At the r2SCAN ΔSCF on r2SCAN+rVV10 geometries level, an O atom (bonded to C and Ti, and to Si of the surface; one of 2 alike) of intact adsorbed Ti(OiPr)4 on pristine (0001) facet of β-phase Si$_3$N$_4$ (coverage = 0.67/nm2) (remark: its lab check passed, but had no case like this; the surface is metastable, as it has a lower form) shows a BE(O 1s) relative to E$_{vac}$ of the surface prior to adsorption (single-line experimental calibration) of 538.36 eV.